| formula | space group | functional | electronic DOS at the Fermi energy [per eV per atom] |
|---|---|---|---|
| Ba2Co12Si7 | P-6 | r²SCAN | 0.66 |
| MgAg2Ga5 | Pbam | r²SCAN | 0.31 |
| Ba4CuAu3 | Pmm2 | r²SCAN | 0.73 |
| Mn4GaGe3 | R3 | r²SCAN | 0.56 |
| Mg3RhBi | Pm | r²SCAN | 0.32 |
| Y6NS5 | C2/m | r²SCAN | 0.35 |
| PuRu2Si2 | I4/mmm | r²SCAN | 0.45 |
| La2TiPt4Ge3 | P-4m2 | r²SCAN | 0.64 |